{"compound": "1H-CaAlSi", "space_group": "P-6m2", "system": "r2SCAN structure", "method": "r²SCAN + Boltzmann transport with a constant mean free path", "remark": "not checked against measurements", "transverse Lorentz-force magnetoresistance Δρ/ρ (mean over three axes, B × MFP = 100 T nm) [%]": 0.42, "transverse Lorentz-force magnetoresistance Δρ/ρ (mean over three axes, B × MFP = 1000 T nm) [%]": 18, "longitudinal orbital magnetoresistance Δρ/ρ at Bℓ = 100 T nm, averaged over three axes [%]": 0.23, "longitudinal orbital magnetoresistance Δρ/ρ at Bℓ = 1000 T nm, averaged over three axes [%]": 12}
{"compound": "amorphous multicomponent oxide with In, Ga and Zn cations in a mole ratio of 1:1:4", "system": "H atom (neighbours Zn at 1.77 Å (which has 4 O), In at 1.94 Å (4 O), Zn at 1.95 Å (3 O); nearest O at 2.54 and 2.61 Å) at an O vacancy holding two H (charge +1; as two H on metals; the missing O was bonded to 2 In and 2 Zn; nearest metals Zn at 2.0 Å, In at 2.0 Å, Zn at 2.2 Å, In at 2.9 Å and Ga at 3.0 Å)", "method": "DFT-r2SCAN", "remark": "a learned potential made the glass; the structure isn't a minimum in HSE06; this form is never the stable one in HSE06", "isotropic ¹H HFCC [MHz]": 70.1, "¹H A-tensor principal value (smallest by absolute value) [MHz]": 67.6, "intermediate-magnitude principal value of the ¹H hyperfine tensor [MHz]": 68.7, "largest-magnitude eigenvalue of the ¹H hyperfine matrix [MHz]": 73.9}